{"compound": "Co-Cu-Sn compound CoCuSn₄", "system": "(112̄0) slab, parent-cubic {110} orientation, thickness of about 9 Å, with replacement of the outermost tin by indium", "method": "HSE06 hybrid DFT", "work function Φ [eV]": 4.27}
{"compound": "Hf2CoSn", "space_group": "P21/m", "system": "(100) surface, 10.9 Å film", "method": "r2SCAN+rVV10", "work function Φ [eV]": 4.40}
{"compound": "Cu₃SbTe₄ (0 1 0)", "space_group": "Pmn2₁, #31", "system": "14.6 Å thick layer", "method": "HSE06 hybrid DFT", "work function Φ [eV]": 5.33}
{"compound": "lead tin selenide PbSnSe₂", "system": "neutral Pb-on-Se antisite defect (next to 3 Pb) in a sheet, calculated in a cell of 36 atoms", "method": "rVV10", "remark": "doubtful", "work function Φ [eV]": 5.54}